First-principles data

PBE0-D3(BJ)//ωB97X-D3(BJ) run on gaseous SiBrI, name: bromoiodosilylene finished: vertical ionization energy = 9.11 eV, adiabatic ionization energy = 8.82 eV
r2SCAN-D4//ωB97X-D3(BJ) run on gaseous InCl2I, name: dichloroiodoindium (remark: not checked against measurements) finished: vertical ionization energy = 10.00 eV, adiabatic ionization energy = 9.68 eV, adiabatic electron affinity = 2.53 eV
B2GP-PLYP-D3(BJ)//ωB97X-D3(BJ) run on gaseous SiH3(iPr-amd), name: (N,N'-diisopropylacetamidinato)silane (remark: not checked against measurements) finished: vertical ionization energy = 7.99 eV, adiabatic ionization energy (the cation is rearranged) = 7.05 eV
B2GP-PLYP-D3(BJ)//ωB97X-D3(BJ) run on gaseous Ga(OEt), name: ethoxogallium (remark: not checked against measurements) finished: vertical ionization energy = 9.24 eV, adiabatic ionization energy = 8.97 eV